Crystal & Space group & Method & Result \\
\hline
intermetallic Pt$_{2}$AgAu & C2/m & hybrid DFT (HSE06) & calculated band gap 0.0 eV \\
lutetium cobalt germanide LuCo$_{6}$Ge$_{6}$ & P6/mmm & DFT (r2SCAN) & net moment 0.0 μB per atom \\
intermetallic La$_{2}$CuAu & Pmc2$_{1}$ & DFT (r2SCAN) & mean Bader basin volume (La) 25.3 Å³; mean Bader basin volume (Cu) 24.1 Å³; mean Bader basin volume (Au) 30.8 Å³ \\
intermetallic La$_{6}$Mg$_{5}$Sn & Cmmm & DFT (r2SCAN) & bulk modulus 37 GPa \\